Simulation summary

[harmonic transition-state theory on r²SCAN+rVV10//rev-vdW-DF2] the reaction Sc(CH3C(CH2)CH3)Cl2* → ScCl2* + CH3C(CH2)CH3* on Al/Sc-terminated Al3Sc(111) (remark: the same calculation in rev-vdW-DF2 missed its lab check on barriers; only an estimate, as no saddle converged): log10 of the forward rate constant in s⁻¹ at 200 °C = 6.5, log10 of the forward rate constant in s⁻¹ at 300 °C = 7.7, log10 of the forward rate constant in s⁻¹ at 400 °C = 8.5, log₁₀(k_−1/s⁻¹), reverse step, per site with θ = 1 for each reacting adsorbate, T = 300 °C = 11.4
[harmonic transition-state theory on RPBE//rev-vdW-DF2] AlHBr(a) → AlBr(a) + H(a) on the Al-terminated (110) face of Al3Ta: log10 of the forward rate constant in s⁻¹ at 200 °C = 6.1, log10 of the forward rate constant in s⁻¹ at 300 °C = 7.4, log10 of the forward rate constant in s⁻¹ at 400 °C = 8.3